Calculated properties

HSE06@PBE run on YLuAl2O6 in Pmma finished: theoretical E_g (direct) = 6.352 eV
vdW-DF-cx run on ZrTi2VC4 in Pmmm, -2.4% biaxial strain in the (001) plane finished: theoretical energy band gap = 0.00 eV